Calculated properties

hybrid DFT (HSE06) gives KCuO2 (potassium cuprate(III)) (Cmcm) an E_form of -0.97 eV/atom.
DFT (r2SCAN) gives RbAu5 (P6/mmm) an E_form of -0.21 eV/atom.